Computed values

| Crystal | Symmetry | Case | Theory | Result |
|---|---|---|---|---|
| demicheleite-(Br) (BiSBr) | Pnma | - | DFT-LDA | hole effective mass (harmonic mean over directions) 0.603 m0 |
| ordered Ge₀.₇₅Si₀.₂₅ | Pmn2₁, No. 31 | -0.75% [001] uniaxial strain | DFT-LDA | strain energy Es 0.558 meV per atom; uniaxial tensile stress (negative in compression) -1.139 GPa |